Relaxed structures from a DFT study of interstitial Au at the perfect screw dislocation in Si (Fd-3m)

They can include metastable forms and reference structures, such as a clean host or a free molecule. Learned potentials proposed many of the starting structures, and made any amorphous part.

The defect in the dipole's cell (AuSi576, net moment 1 μB), relaxed in r2SCAN:
577
Lattice="20.3435 -18.8596 1.9249 19.8426 18.8596 -1.9245 0 0 15.3992" pbc="T T T"
Si 28.892 9.812 -0.96
Si 13.285 8.97 -0.694
Si 26.659 9.067 -0.741
Si 13.279 6.613 -0.628
Si 15.505 9.773 -0.554
Si 24.413 13.011 -0.579
Si 17.763 5.876 -0.463
Si 24.439 5.924 -0.539
Si 19.981 6.684 -0.454
Si 19.974 9.04 -0.497
Si 22.196 9.845 -0.54
Si 15.506 12.131 -0.52
Si 22.191 12.203 -0.487
Si 17.724 12.934 -0.446
Si 17.79 3.523 -0.322
Si 17.704 15.289 -0.313
Si 19.914 16.106 -0.292
Si 13.568 -0.453 0.049
Si 15.732 0.363 -0.029
Si 32.481 0.359 -0.035
Si 39.058 0.387 0.007
Si 19.849 18.457 -0.045
Si 26.689 -0.387 0.075
Si 5.597 0.442 0.083
Si 24.643 -3.512 0.402
Si 13.503 -2.812 0.36
Si 5.486 2.786 0.36
Si 34.528 3.483 0.398
Si 32.306 2.683 0.537
Si 11.318 -3.702 0.644
Si 26.864 -2.711 0.559
Si 7.718 3.509 0.61
Si 11.306 -6.021 0.718
Si 28.763 0.504 0.655
Si 7.711 5.883 0.705
Si 29.146 -6.667 0.845
Si 30.009 6.659 0.841
Si 30.017 9.02 0.917
Si 9.055 -6.688 1.042
Si 9.927 9.015 0.971
Si 27.763 5.964 1.144
Si 9.926 6.651 1.051
Si 31.369 -5.919 1.192
Si 27.746 3.627 1.206
Si 12.165 9.753 1.193
Si 25.545 9.852 1.227
Si 31.369 -3.549 1.29
Si 14.411 5.843 1.342
Si 25.545 12.215 1.295
Si 6.765 -2.664 1.377
Si 12.204 2.678 1.351
Si 16.633 6.645 1.437
Si 23.322 6.707 1.396
Si 16.628 9.001 1.387
Si 23.318 9.064 1.367
Si 18.849 9.806 1.428
Si 14.387 12.909 1.396
Si 4.546 -3.486 1.498
Si 33.595 -2.802 1.538
Si 25.553 2.777 1.528
Si 14.426 3.485 1.49
Si 21.102 5.904 1.477
Si 18.842 12.161 1.472
Si 21.059 12.968 1.461
Si 10.286 -0.549 1.605
Si 18.912 2.735 1.636
Si 21.123 3.548 1.609
Si 21.032 15.322 1.603
Si 33.543 -0.46 1.879
Si 23.32 -0.39 1.932
Si 2.196 0.417 1.906
Si 12.405 0.354 1.884
Si 18.983 0.384 1.899
Si 25.48 0.424 1.876
Si 35.746 0.365 1.936
Si 16.777 -0.432 1.952
Si 6.678 -0.339 2.028
Si 19.157 -16.121 2.182
Si 21.368 -15.306 2.203
Si 21.275 -3.545 2.212
Si 16.83 -2.785 2.186
Si 21.347 -12.951 2.334
Si 19.086 -6.702 2.34
Si 14.618 -3.591 2.291
Si 23.484 -2.731 2.26
Si 35.663 2.71 2.27
Si 4.361 3.574 2.286
Si 16.883 -12.216 2.375
Si 23.566 -12.149 2.41
Si 16.875 -9.859 2.425
Si 23.565 -9.791 2.442
Si 19.096 -9.057 2.383
Si 14.629 -5.946 2.421
Si 21.304 -5.898 2.351
Si 14.659 -13.017 2.467
Si 25.789 -6.63 2.518
Si 10.155 -2.773 2.512
Si 12.41 -9.095 2.621
Si 25.786 -8.985 2.58
Si 12.414 -6.745 2.63
Si 28.038 -3.494 2.593
Si 31.148 3.497 2.572
Si 28.027 -5.863 2.71
Si 8.814 2.867 2.657
Si 31.145 5.858 2.701
Si 8.711 0.561 2.933
Si 28.892 9.827 2.894
Si 7.935 -5.867 3.032
Si 11.06 5.847 3.044
Si 32.517 -6.758 3.113
Si 28.729 0.593 3.067
Si 28.892 2.906 3.103
Si 26.656 6.713 3.124
Si 26.661 9.071 3.125
Si 7.947 -3.498 3.154
Si 30.248 -2.767 3.219
Si 11.062 3.482 3.184
Si 13.288 6.625 3.228
Si 13.286 8.983 3.161
Si 24.434 5.93 3.318
Si 15.509 9.776 3.297
Si 22.193 9.838 3.307
Si 15.506 12.132 3.33
Si 24.41 13 3.259
Si 24.44 3.576 3.446
Si 17.756 5.868 3.385
Si 19.976 6.677 3.392
Si 19.972 9.033 3.351
Si 22.189 12.196 3.359
Si 17.724 12.937 3.406
Si 34.721 -3.595 3.455
Si 3.398 -2.717 3.481
Si 15.563 2.699 3.474
Si 17.779 3.512 3.524
Si 17.703 15.292 3.541
Si 36.933 -2.787 3.556
Si 22.231 2.767 3.558
Si 19.913 16.108 3.564
Si 3.244 -0.377 3.82
Si 36.901 -0.434 3.806
Si 26.695 -0.347 3.793
Si 15.606 0.356 3.83
Si 22.257 0.417 3.83
Si 39.1 0.386 3.846
Si 19.85 18.458 3.835
Si 13.381 -0.459 3.932
Si 20.078 -0.407 3.858
Si 5.409 0.437 3.898
Si 32.501 0.367 3.881
Si 22.494 -16.093 4.102
Si 18.036 -15.341 4.142
Si 17.945 -3.572 4.127
Si 20.155 -2.758 4.105
Si 24.629 -3.497 4.248
Si 13.49 -2.803 4.21
Si 30.396 -0.565 4.189
Si 5.473 2.795 4.211
Si 18.009 -12.985 4.279
Si 24.687 -12.932 4.337
Si 20.228 -12.18 4.269
Si 20.219 -9.823 4.31
Si 15.752 -6.727 4.334
Si 22.434 -6.663 4.302
Si 17.97 -5.926 4.258
Si 34.524 3.493 4.254
Si 13.536 -12.239 4.437
Si 15.755 -9.083 4.366
Si 22.442 -9.021 4.353
Si 24.656 -5.858 4.399
Si 26.848 -2.678 4.376
Si 32.302 2.692 4.396
Si 26.911 -12.153 4.508
Si 13.536 -9.886 4.502
Si 26.911 -9.798 4.521
Si 11.258 -3.526 4.459
Si 7.658 3.683 4.496
Si 11.265 -5.901 4.554
Si 7.671 6.002 4.571
Si 29.15 -6.692 4.694
Si 30.011 6.666 4.689
Si 29.141 -9.049 4.767
Si 9.932 9.019 4.822
Si 30.017 9.026 4.764
Si 9.05 -6.669 4.899
Si 9.923 6.663 4.896
Si 31.403 -6.026 5.016
Si 27.781 5.937 5.025
Si 31.414 -3.705 5.082
Si 27.772 3.582 5.104
Si 12.166 9.758 5.06
Si 25.531 9.873 5.074
Si 25.532 12.226 5.147
Si 6.774 -2.695 5.198
Si 12.215 2.649 5.23
Si 14.411 5.831 5.196
Si 23.311 6.712 5.247
Si 16.629 8.997 5.237
Si 23.312 9.068 5.218
Si 14.389 12.908 5.249
Si 4.553 -3.502 5.336
Si 14.435 3.469 5.349
Si 21.094 5.908 5.328
Si 16.633 6.639 5.289
Si 18.851 9.804 5.278
Si 18.847 12.161 5.321
Si 21.067 12.971 5.31
Si 33.598 -2.812 5.38
Si 25.559 2.795 5.376
Si 8.691 0.532 5.455
Si 18.902 2.736 5.485
Si 21.112 3.553 5.461
Si 21.043 15.328 5.451
Si 33.663 -0.453 5.709
Si 6.572 -0.372 5.734
Si 18.96 0.385 5.736
Si 25.588 0.446 5.685
Si 16.773 -0.434 5.762
Si 23.392 -0.378 5.769
Si 2.209 0.416 5.809
Si 35.831 0.361 5.776
Si 12.303 0.324 5.88
Si 19.169 -16.123 6.029
Si 16.823 -2.785 6.029
Si 21.379 -15.313 6.05
Si 14.614 -3.593 6.137
Si 21.277 -3.537 6.065
Si 23.488 -2.721 6.113
Si 35.678 2.702 6.109
Si 4.36 3.573 6.143
Si 21.354 -12.958 6.183
Si 16.883 -12.21 6.227
Si 19.097 -9.052 6.235
Si 19.088 -6.697 6.194
Si 21.307 -5.892 6.203
Si 14.661 -13.01 6.325
Si 23.573 -12.157 6.26
Si 16.876 -9.854 6.277
Si 23.564 -9.802 6.291
Si 14.631 -5.947 6.262
Si 12.406 -9.084 6.445
Si 25.791 -9.022 6.423
Si 12.407 -6.728 6.433
Si 25.783 -6.661 6.359
Si 28.003 -3.518 6.406
Si 8.822 2.754 6.364
Si 31.125 3.49 6.427
Si 28.01 -5.882 6.547
Si 10.165 -2.882 6.505
Si 31.134 5.859 6.551
Si 30.382 -0.597 6.668
Si 28.889 9.824 6.743
Si 10.268 -0.576 6.783
Si 7.918 -5.861 6.891
Si 30.252 -2.906 6.926
Si 11.043 5.846 6.888
Si 32.518 -6.754 6.987
Si 7.917 -3.496 7.032
Si 28.894 2.806 7.01
Si 11.03 3.478 7.007
Si 26.637 6.754 6.952
Si 13.286 8.967 7.012
Si 26.65 9.096 6.963
Si 13.28 6.611 7.076
Si 15.507 9.771 7.147
Si 24.414 13.011 7.121
Si 17.764 5.877 7.24
Si 24.429 5.939 7.165
Si 19.982 6.684 7.248
Si 19.975 9.04 7.205
Si 22.196 9.846 7.161
Si 15.507 12.128 7.179
Si 22.192 12.204 7.214
Si 34.719 -3.598 7.299
Si 3.417 -2.719 7.324
Si 15.582 2.706 7.336
Si 24.44 3.585 7.294
Si 17.725 12.932 7.255
Si 36.928 -2.787 7.41
Si 22.231 2.771 7.403
Si 17.792 3.523 7.382
Si 17.705 15.287 7.387
Si 19.915 16.105 7.409
Si 32.401 0.318 7.589
Si 3.375 -0.376 7.684
Si 20.065 -0.403 7.698
Si 26.605 -0.386 7.683
Si 36.892 -0.438 7.678
Si 15.735 0.365 7.678
Si 22.263 0.418 7.655
Si 39.076 0.388 7.708
Si 19.849 18.457 7.662
Si 13.571 -0.451 7.753
Si 5.599 0.442 7.784
Si 28.708 0.57 7.792
Si 22.491 -16.091 7.964
Si 18.044 -15.338 7.986
Si 17.941 -3.565 7.977
Si 20.151 -2.754 7.955
Si 18.013 -12.984 8.125
Si 20.231 -12.18 8.115
Si 17.965 -5.921 8.109
Si 24.627 -3.513 8.092
Si 13.505 -2.809 8.062
Si 5.487 2.786 8.061
Si 34.524 3.472 8.087
Si 24.69 -12.932 8.197
Si 20.221 -9.825 8.158
Si 15.752 -9.079 8.217
Si 22.442 -9.023 8.2
Si 15.745 -6.723 8.186
Si 22.433 -6.668 8.15
Si 24.655 -5.871 8.242
Si 26.845 -2.706 8.223
Si 32.304 2.649 8.207
Si 13.524 -12.225 8.287
Si 13.523 -9.861 8.349
Si 11.32 -3.698 8.345
Si 7.719 3.509 8.31
Si 26.905 -12.133 8.407
Si 26.908 -9.784 8.398
Si 11.307 -6.016 8.419
Si 7.712 5.883 8.406
Si 29.146 -6.684 8.536
Si 30.015 6.678 8.541
Si 29.144 -9.045 8.618
Si 30.022 9.036 8.617
Si 9.055 -6.679 8.743
Si 9.927 9.016 8.673
Si 9.926 6.652 8.752
Si 31.377 -5.952 8.863
Si 31.381 -3.598 8.924
Si 27.748 3.707 8.908
Si 27.759 6.023 8.85
Si 12.162 9.761 8.896
Si 25.542 9.863 8.936
Si 14.41 5.846 9.047
Si 25.544 12.224 9
Si 6.765 -2.664 9.078
Si 12.204 2.68 9.052
Si 16.633 6.646 9.139
Si 23.32 6.714 9.104
Si 16.628 9.002 9.089
Si 23.318 9.07 9.071
Si 18.849 9.807 9.13
Si 14.384 12.909 9.093
Si 4.546 -3.486 9.198
Si 33.591 -2.814 9.223
Si 25.568 2.808 9.217
Si 14.425 3.488 9.194
Si 21.103 5.907 9.182
Si 18.841 12.162 9.174
Si 21.059 12.969 9.162
Si 10.286 -0.547 9.305
Si 18.916 2.737 9.342
Si 21.128 3.551 9.319
Si 21.031 15.322 9.305
Si 33.522 -0.467 9.505
Si 25.504 0.452 9.547
Si 23.34 -0.377 9.626
Si 2.197 0.417 9.611
Si 12.405 0.356 9.586
Si 18.986 0.387 9.619
Si 35.733 0.357 9.604
Si 16.78 -0.43 9.664
Si 6.678 -0.339 9.73
Si 19.161 -16.121 9.882
Si 21.371 -15.305 9.904
Si 21.28 -3.538 9.912
Si 16.832 -2.783 9.89
Si 21.347 -12.951 10.035
Si 19.089 -6.699 10.04
Si 14.62 -3.587 9.993
Si 23.491 -2.72 9.958
Si 35.658 2.701 9.961
Si 4.362 3.575 9.987
Si 16.881 -12.219 10.074
Si 23.566 -12.15 10.11
Si 16.875 -9.86 10.124
Si 23.563 -9.793 10.142
Si 19.097 -9.056 10.083
Si 14.632 -5.942 10.122
Si 21.308 -5.893 10.051
Si 14.657 -13.024 10.162
Si 25.784 -6.638 10.212
Si 10.155 -2.77 10.213
Si 28.786 0.59 10.242
Si 31.165 3.49 10.244
Si 12.415 -9.086 10.322
Si 25.783 -8.99 10.278
Si 12.418 -6.738 10.33
Si 28.012 -3.516 10.258
Si 28.02 -5.879 10.397
Si 8.813 2.869 10.357
Si 31.155 5.854 10.391
Si 8.711 0.563 10.634
Si 28.895 9.83 10.598
Si 7.936 -5.863 10.735
Si 28.919 2.872 10.73
Si 11.059 5.851 10.745
Si 32.511 -6.747 10.813
Si 30.243 -2.858 10.824
Si 26.66 6.726 10.839
Si 26.662 9.081 10.834
Si 7.948 -3.495 10.855
Si 11.061 3.485 10.885
Si 13.284 6.634 10.931
Si 13.28 8.996 10.867
Si 24.442 5.934 11.022
Si 15.506 9.781 10.998
Si 22.192 9.841 11.01
Si 15.501 12.137 11.031
Si 24.409 13.002 10.964
Si 34.716 -3.596 11.145
Si 17.756 5.871 11.087
Si 19.976 6.679 11.095
Si 19.972 9.035 11.053
Si 22.188 12.197 11.061
Si 17.72 12.94 11.106
Si 3.397 -2.718 11.182
Si 15.564 2.699 11.176
Si 17.78 3.514 11.227
Si 24.466 3.579 11.152
Si 17.695 15.296 11.24
Si 36.926 -2.786 11.252
Si 30.426 -0.593 11.334
Si 22.254 2.769 11.262
Si 19.907 16.108 11.263
Si 26.831 -0.327 11.397
Si 3.243 -0.377 11.523
Si 36.87 -0.433 11.497
Si 15.604 0.357 11.535
Si 22.311 0.42 11.547
Si 32.522 0.357 11.53
Si 39.078 0.384 11.544
Si 19.836 18.458 11.533
Si 13.379 -0.458 11.634
Si 20.115 -0.4 11.568
Si 5.408 0.438 11.6
Si 22.495 -16.093 11.804
Si 18.032 -15.344 11.839
Si 17.955 -3.568 11.829
Si 20.167 -2.752 11.809
Si 24.651 -3.481 11.941
Si 13.491 -2.802 11.911
Si 5.473 2.796 11.912
Si 34.52 3.485 11.947
Si 18.007 -12.987 11.977
Si 24.689 -12.93 12.038
Si 20.228 -12.178 11.969
Si 20.222 -9.82 12.01
Si 15.757 -6.725 12.034
Si 22.443 -6.655 12.001
Si 17.975 -5.922 11.959
Si 13.541 -12.238 12.132
Si 15.759 -9.081 12.065
Si 22.445 -9.015 12.052
Si 24.668 -5.846 12.095
Si 26.877 -2.656 12.057
Si 32.296 2.677 12.082
Si 26.912 -12.149 12.209
Si 13.54 -9.885 12.2
Si 26.912 -9.793 12.221
Si 11.259 -3.524 12.16
Si 7.658 3.687 12.197
Si 11.267 -5.899 12.255
Si 7.671 6.006 12.271
Si 29.146 -6.678 12.393
Si 30.026 6.652 12.386
Si 29.142 -9.039 12.466
Si 9.93 9.03 12.522
Si 30.023 9.015 12.462
Si 9.052 -6.667 12.601
Si 9.923 6.671 12.596
Si 31.393 -5.992 12.715
Si 27.807 5.896 12.71
Si 31.408 -3.658 12.771
Si 27.828 3.519 12.8
Si 12.158 9.784 12.762
Si 25.533 9.871 12.782
Si 6.774 -2.694 12.899
Si 12.213 2.649 12.929
Si 14.409 5.832 12.893
Si 23.315 6.71 12.95
Si 16.628 9.001 12.936
Si 23.314 9.067 12.919
Si 25.532 12.225 12.851
Si 4.552 -3.501 13.038
Si 14.432 3.47 13.047
Si 21.098 5.907 13.028
Si 16.631 6.642 12.988
Si 18.85 9.807 12.977
Si 18.845 12.164 13.02
Si 14.384 12.915 12.952
Si 21.065 12.973 13.01
Si 33.601 -2.813 13.077
Au 29.288 0.516 13.148
Si 25.599 2.79 13.077
Si 21.041 15.329 13.149
Si 8.691 0.533 13.154
Si 18.909 2.737 13.183
Si 21.121 3.552 13.16
Si 33.614 -0.465 13.408
Si 6.572 -0.371 13.434
Si 18.972 0.386 13.434
Si 25.757 0.45 13.385
Si 16.782 -0.434 13.459
Si 23.508 -0.369 13.47
Si 2.199 0.416 13.507
Si 35.792 0.358 13.473
Si 12.299 0.324 13.579
Si 19.162 -16.125 13.728
Si 21.375 -15.314 13.75
Si 16.826 -2.784 13.728
Si 14.616 -3.594 13.836
Si 21.298 -3.526 13.764
Si 23.519 -2.714 13.816
Si 35.666 2.701 13.81
Si 4.358 3.575 13.842
Si 21.353 -12.958 13.882
Si 16.882 -12.213 13.926
Si 19.1 -9.049 13.935
Si 19.095 -6.692 13.893
Si 21.317 -5.884 13.903
Si 14.659 -13.016 14.022
Si 23.573 -12.154 13.96
Si 16.878 -9.855 13.977
Si 23.567 -9.797 13.991
Si 14.632 -5.948 13.962
Si 12.409 -9.088 14.143
Si 25.795 -9.014 14.123
Si 12.409 -6.731 14.132
Si 25.788 -6.65 14.06
Si 28.003 -3.492 14.112
Si 8.822 2.756 14.063
Si 31.126 3.463 14.127
Si 28.013 -5.861 14.248
Si 10.164 -2.882 14.205
Si 31.135 5.837 14.256
Si 10.266 -0.577 14.483
Si 7.918 -5.863 14.592
Si 30.257 -2.901 14.642
Si 11.043 5.847 14.586
Si 26.655 6.717 14.643
Si 32.502 -6.718 14.697
Si 7.917 -3.498 14.733
Si 28.945 2.632 14.724
Si 11.03 3.479 14.706
Si 30.415 -0.617 14.928
Si 34.711 -3.592 15.005
Si 3.415 -2.718 15.023
Si 15.581 2.704 15.031
Si 24.453 3.569 14.992
Si 36.922 -2.783 15.111
Si 22.241 2.765 15.099
Si 22.303 0.413 15.336
Si 3.373 -0.375 15.381
Si 20.091 -0.403 15.384
Si 36.866 -0.433 15.379
Si 22.489 -16.091 15.663
Si 18.036 -15.342 15.686
Si 17.945 -3.564 15.673
Si 20.158 -2.754 15.651
Si 18.01 -12.987 15.825
Si 20.229 -12.181 15.814
Si 17.966 -5.921 15.807
Si 24.69 -12.929 15.897
Si 20.222 -9.826 15.857
Si 15.75 -9.083 15.916
Si 22.443 -9.023 15.9
Si 15.746 -6.725 15.884
Si 22.436 -6.667 15.851
Si 24.659 -5.869 15.946
Si 13.523 -12.235 15.986
Si 13.522 -9.869 16.047
Si 26.906 -12.128 16.107
Si 26.91 -9.777 16.099
Si 29.145 -9.032 16.32
